{"formula": "Ta-Ir-Rh-Al compound TaIrRhAl", "sg": "I4̄m2", "xc": "DFT (PBEsol)", "phonon-limited resistivity at 300 K [μΩ cm]": 30.9}
{"formula": "Ca-Y compound CaY₃", "sg": "P6̄m2", "xc": "DFT (PBEsol)", "remark": "doubtful", "phonon-limited resistivity at 300 K [μΩ cm]": 150.0}
{"formula": "Mg-Sc-Al compound Mg₃Sc₄Al", "sg": "P4/mmm", "xc": "DFT (PBEsol)", "phonon-limited resistivity at 300 K [μΩ cm]": 49.7}
{"formula": "Ta-V-Al compound TaVAl", "sg": "Imma", "xc": "r2SCAN meta-GGA", "phonon-limited resistivity at 300 K [μΩ cm]": 39.5}
{"formula": "ordered Ga₀.₂₅Al₀.₇₅", "sg": "C2/m", "xc": "DFT (PBEsol)", "phonon-limited resistivity at 300 K [μΩ cm]": 4.0}
{"formula": "Zr-Li-Zn compound Zr₄LiZn₃", "sg": "P4/mmm", "xc": "DFT (PBEsol)", "phonon-limited resistivity at 300 K [μΩ cm]": 68.7}
{"formula": "ZrNbGe2Sb2", "sg": "P4mm", "xc": "r2SCAN meta-GGA", "phonon-limited resistivity at 300 K [μΩ cm]": 29.9}
{"formula": "gamma-TiAl", "sg": "P4/mmm", "xc": "DFT (PBEsol)", "phonon-limited resistivity at 300 K [μΩ cm]": 19.1, "lab value": "TiAl (phase not stated): resistivity 48.5 μΩ cm (fused sample)"}
{"formula": "fcc Ir", "case": "(111)-plane biaxial strain: +1.6%, cell clamped out of plane", "xc": "DFT (PBEsol)", "phonon-limited resistivity at 300 K [μΩ cm]": 5.1, "lab value": "unstrained Ir (Fm-3m): resistivity 5.3 μΩ cm (298 K, near room temperature)"}
{"formula": "Hf-Au-Zn compound HfAuZn₂", "sg": "F4̄3m", "case": "fixed HfPdZn₂ cell", "xc": "DFT (PBEsol)", "phonon-limited resistivity at 300 K [μΩ cm]": 25.3}
{"formula": "MgScCu2", "sg": "P63/mmc", "xc": "DFT (PBEsol)", "phonon-limited resistivity at 300 K [μΩ cm]": 19.8}
{"formula": "WTa", "sg": "Fd-3m", "case": "on the lattice of WMo", "xc": "DFT (PBEsol)", "phonon-limited resistivity at 300 K [μΩ cm]": 4.8}
{"formula": "calcium ruthenium germanide CaRu₂Ge₂", "sg": "I4/mmm", "xc": "DFT (PBEsol)", "phonon-limited resistivity at 300 K [μΩ cm]": 29.3}
{"formula": "Sc6Sn2O", "sg": "P-3m1", "xc": "r2SCAN meta-GGA", "phonon-limited resistivity at 300 K [μΩ cm]": 72.4}
{"formula": "Pd-Ag-Zn compound PdAgZn₂", "sg": "Fm3̄m", "xc": "DFT (PBEsol)", "phonon-limited resistivity at 300 K [μΩ cm]": 6.2}
{"formula": "platinum aluminum silicide PtAl₄Si", "sg": "P4/mmm", "xc": "r2SCAN meta-GGA", "phonon-limited resistivity at 300 K [μΩ cm]": 19.4}
{"formula": "Ca-Li-Au-Al compound CaLiAuAl", "sg": "Cmc2₁", "xc": "DFT (PBEsol)", "phonon-limited resistivity at 300 K [μΩ cm]": 25.3}
{"formula": "titanium molybdenum aluminum nitride TiMoAlN", "sg": "P6̄m2", "xc": "DFT (PBEsol)", "phonon-limited resistivity at 300 K [μΩ cm]": 47.4}
{"formula": "ordered W₀.₁₂₅Mo₀.₈₇₅", "sg": "I4/mmm", "xc": "DFT (PBEsol)", "phonon-limited resistivity at 300 K [μΩ cm]": 6.1}
{"formula": "Zr-Pd-Cu-Al compound Zr₃PdCu₂Al₃", "sg": "P6̄2m", "xc": "DFT (PBEsol)", "phonon-limited resistivity at 300 K [μΩ cm]": 51.7}
{"formula": "lanthanum platinum phosphide LaPtP", "sg": "P6̄m2", "xc": "DFT (PBEsol)", "phonon-limited resistivity at 300 K [μΩ cm]": 56.4}
{"formula": "niobium germanide Nb₂Ge₃", "sg": "I4/mmm", "xc": "DFT (PBEsol)", "phonon-limited resistivity at 300 K [μΩ cm]": 47.7}
{"formula": "TiNb₂CN₂", "sg": "P3̄m1", "xc": "r2SCAN meta-GGA", "phonon-limited resistivity at 300 K [μΩ cm]": 41.4}
{"formula": "titanium zinc silicide Ti₆ZnSi", "sg": "Pm3̄", "xc": "r2SCAN meta-GGA", "phonon-limited resistivity at 300 K [μΩ cm]": 85.0}